| Crystal | Case | Method | Remark | Stable charge state across the a-InGa$_{3}$Zn$_{2}$O$_{8}$ band gap [e] |
|---|---|---|---|---|
| an O vacancy near the interface of amorphous HfO2 on amorphous InGa3Zn2O8 | 3.0 Å into the amorphous HfO2 from interface 2, at a site bonded to 3 Hf | r²SCAN | one site in one model; shallow levels aren't counted; a lower structure may be missing | 2 |